According to DFT-r2SCAN, Sb incorporated on the In sublattice (Sb_In) in ZB InP (net charge 0 e) (remark: such values missed their lab check, which had only other elements; one k-point can split like atoms by about 0.3 eV) has an initial-state P 2p core-level binding energy shift relative to the pristine crystal, averaged over 3 atoms at 2.7 Å from the defect center (lower value of 2 inequivalent site types at that distance) of -0.02 eV, an initial-state P 2p core-level binding energy shift relative to the pristine crystal for an atom 2.7 Å from the defect center (higher value of 2 inequivalent site types at that distance) of 0.19 eV, an initial-state In 3d core-level binding energy shift relative to the pristine crystal, averaged over 8 atoms at 4.2 Å from the defect center (lower value of 2 inequivalent site types at that distance) of -0.01 eV, an average initial-state In 3d core-level shift (CLS, binding-energy scale) from pristine bulk for 3 atoms in the shell 4.2 Å from the defect center, higher in value of the shell's 2 environments of 0.07 eV, a mean initial-state P 2p binding energy shift of 3 atoms at 4.8 Å from the defect centre, relative to the pristine crystal of 0.04 eV and a P 2p binding energy shift relative to defect-free bulk in the initial-state approximation (single atom 4.9 Å from the defect centre) of 0.04 eV.